With DD-r2SCAN, we obtain for a defect pair of lanthanum on the zirconium site and hydrogen in an interstitial position in zircon-type ZrSiO₄ (lowest formation energy configuration for each q) (remark: not checked against measurements) a lowest principal value of the elastic dipole (positive if it expands the crystal) (charge 0) of 24.3 eV, a middle principal value of the elastic dipole (positive if it expands the crystal) (charge 0) of 27.4 eV and a highest principal value of the elastic dipole (positive if it expands the crystal) (charge 0) of 32.0 eV.

Calculations on a defect pair of nitrogen on the oxygen site and tantalum on the zirconium site in m-zirconium oxide (lowest formation energy configuration for each q) with DD-r2SCAN (remark: the supercell may bias an open shell's anisotropy; not checked against measurements) yield a lowest principal value of the elastic dipole (positive if it expands the crystal) (charge -1, Fermi level at the valence band top) of -4.3 eV, a middle principal value of the elastic dipole (positive if it expands the crystal) (charge -1, Fermi level at the valence band top) of -0.8 eV and a highest principal value of the elastic dipole (positive if it expands the crystal) (charge -1, Fermi level at the valence band top) of 4.4 eV.

Calculations on a defect pair of magnesium on the boron site and a vacant boron site in boron nitride (F4̄3m, no. 216) (in the energetically most favorable arrangement on its migration route) with DFT-r2SCAN (remark: the pair may not be bound; not checked against measurements) yield a lowest principal value of the elastic dipole (positive if it expands the crystal) (charge -4, Fermi level at the valence band top) of 35.2 eV, a middle principal value of the elastic dipole (positive if it expands the crystal) (charge -4, Fermi level at the valence band top) of 36.5 eV and a highest principal value of the elastic dipole (positive if it expands the crystal) (charge -4, Fermi level at the valence band top) of 36.7 eV.

Calculations on a defect pair of tin on the silicon site and fluorine in an interstitial position in low quartz (silicon(IV) oxide) (lowest formation energy configuration for each q) with DD-r2SCAN (remark: not checked against measurements) yield a lowest principal value of the elastic dipole (positive if it expands the crystal) (charge -1, Fermi level at the valence band top) of 3.0 eV, a middle principal value of the elastic dipole (positive if it expands the crystal) (charge -1, Fermi level at the valence band top) of 7.2 eV and a highest principal value of the elastic dipole (positive if it expands the crystal) (charge -1, Fermi level at the valence band top) of 14.4 eV.